Q: What does r2SCAN+rVV10 give for Sr2CoN (No. 123)?
A: The net spin moment is 0.00 μ_B/atom.

Task: estimate the r2SCAN meta-GGA result for CuSO4·3H2O (Cc).
Answer: Pugh's ratio B/G 2.28, longitudinal elastic wave velocity (v_l) 5.16 km s⁻¹, v_t 2.71 km s⁻¹, v_m 3.03 km s⁻¹, Debye temperature (Θ_D) 438 K and κ_L,min 1.4 W/(m K)

Task: estimate the r2SCAN meta-GGA result for EuPd3 (Pm-3m).
Answer: ratio of absorption cross-section to particle volume for a small sphere suspended in water at wavelengths of 400 to 700 nm 12 μm²/μm³ and ratio of absorption cross-section to particle volume for a small sphere suspended in water at wavelengths of 700 to 1350 nm 6.4 μm²/μm³

Task: estimate the r2SCAN meta-GGA result for Tl3AcAs2O6 (P-3m1).
Answer: oxygen electric field gradient (V_zz) 8.07 ×10²¹ V/m², EFG asymmetry parameter η at the O site 0.03, O NQCC (absolute value) 4.99 MHz and position of the highest-frequency peak in the oxygen NQR spectrum 1.50 MHz

Q: What does r2SCAN meta-GGA give for TiAl2Ge (No. 139)?
A: The nearest-neighbour Al–Al distance is 2.67 Å and the shortest Ti–Ge distance is 2.67 Å.

Q: What does r2SCAN meta-GGA give for Ti2PdAl (No. 123)?
A: The shortest Pd–Al distance is 2.75 Å and the nearest-neighbour Ti–Ti distance is 2.75 Å.

Q: What does r2SCAN meta-GGA give for Nb2AuIn (I4/mmm)?
A: The In NQCC (absolute value) is 266 MHz and the position of the highest-frequency peak in the indium NQR spectrum is 44.4 MHz.

Q: What does HSE06 hybrid DFT give for Ba2YWO6 (C2/m)?
A: The calculated energy gap is 0.90 eV.

Q: What does r2SCAN+rVV10 give for C26H36N2O2 (No. 2)?
A: The C24 is 2.1 GPa, the C25 is -0.1 GPa, the C26 is 0.9 GPa, the C34 is 7.8 GPa, the C35 is -3.9 GPa and the C36 is 0.5 GPa.

Q: What does r2SCAN meta-GGA give for LaYZnGa (No. 216)?
A: The CIELAB lightness L* is 80, the redness (a*) is 1, the color parameter b* is -4 and the CIELAB chroma is 4.

Q: What does r2SCAN+rVV10 give for La4AsTeSe2 (No. 10)?
A: The Im ε_inter at ħω = 0.5 eV is 44, the Im ε_inter at ħω = 0.75 eV is 14, the Im ε_inter at ħω = 1 eV is 5.3, the Im ε_inter at ħω = 1.25 eV is 2.6, the Im ε_inter at ħω = 1.5 eV is 1.9 and the Im ε_inter at ħω = 2 eV is 2.0.

Task: estimate the r2SCAN meta-GGA result for Mg2Pt3O8 (No. 166).
Answer: G 43.5 GPa, modulus of elasticity 119 GPa, Poisson's coefficient ν 0.36, volumetric mass density 8.29 g cm⁻³, bulk modulus −V(∂P/∂V) 144 GPa and universal elastic anisotropy index 3.6